AlLaCa2N (P2/m, no. 10), Fe atom occupying an Al lattice site (FeAl), 1 in 6
functional: r2SCAN meta-GGA
DOS within ~0.4 eV of E_F: 0.644 states/eV per atom
DOS spin polarization near E_F: -5.87 %
max. atomic spin moment m_s: 2.834 Bohr magnetons

SnSr2Ge2 (P4/mbm, no. 127), neutral antisite Ge on the Sn sublattice (GeSn), 30-atom cell
functional: optB88-vdW
remark: doubtful: the cell's symmetry or starting geometry may have kept it from a lower structure
DOS within ~0.4 eV of E_F: 0.468 states/eV per atom

Ni3Co13 (Amm2, no. 38), neutral Co vacancy (VCo) (site 6 of 7), 32-atom cell
functional: r2SCAN meta-GGA
DOS within ~0.4 eV of E_F: 0.818 states/eV per atom
DOS spin polarization near E_F: -68.23 %
total spin magnetic moment of the cell: 49.42 Bohr magnetons
max. atomic spin moment m_s: 1.988 Bohr magnetons

D019 MoCo3 (P63/mmc), Al substituting for Mo, 25% Al
functional: r2SCAN+rVV10
DOS within ~0.4 eV of E_F: 0.862 states/eV per atom
DOS spin polarization near E_F: -35.94 %
total spin magnetic moment of the cell: 6.962 Bohr magnetons
max. atomic spin moment m_s: 0.881 Bohr magnetons

Al2ScB6 (P6/mmm, no. 191), neutral antisite Al on the B sublattice (AlB), 54-atom cell
functional: HSE06 hybrid DFT
DOS within ~0.4 eV of E_F: 0.137 states/eV per atom

Ag2MgCa3 (P4/mmm, no. 123), neutral Mg vacancy (VMg), 24-atom cell
functional: HSE03
DOS within ~0.4 eV of E_F: 0.614 states/eV per atom

AlIr7 (Fm-3m, no. 225), neutral antisite Ir on the Al sublattice (IrAl), 32-atom cell
functional: rev-vdW-DF2
DOS within ~0.4 eV of E_F: 0.826 states/eV per atom

Ge6Si5C (Pm, no. 6), Bi atom occupying a Ge lattice site (BiGe) (site 2 of 6), 1 in 12
functional: DFT-LDA
DOS within ~0.4 eV of E_F: 0.144 states/eV per atom

Ti3B4 (C2/m, no. 12), Sn atom occupying a Ti lattice site (SnTi) (7-fold site), 1 in 15
functional: DFT (PBEsol)
DOS within ~0.4 eV of E_F: 0.343 states/eV per atom

V2Zr4C3N3 (P3m1, no. 156)
functional: TM
DOS within ~0.4 eV of E_F: 0.417 states/eV per atom
DOS spin polarization near E_F: 23.70 %
max. atomic spin moment m_s: 1.440 Bohr magnetons

MnTiTe4 (P-3m1, no. 164)
functional: TASK
DOS within ~0.4 eV of E_F: 0.416 states/eV per atom
DOS spin polarization near E_F: 53.77 %
max. atomic spin moment m_s: 3.869 Bohr magnetons

Y6CaSe8 (Fm-3m, no. 225), neutral Ca vacancy (VCa), 60-atom cell
functional: HSE06 hybrid DFT
remark: doubtful
DOS within ~0.4 eV of E_F: 0.340 states/eV per atom